formula  space group  system  functional  result
Zn3Mg3S5Se  #156  -1.5% uniaxial deformation along [11-20]  r²SCAN  volume 21 Å³/atom
ordered Ga0.5Al0.5N  #31  (001)-plane biaxial strain: +1.6%, cell clamped out of plane  HSE06@PBE  theoretical smallest direct gap 3.809 eV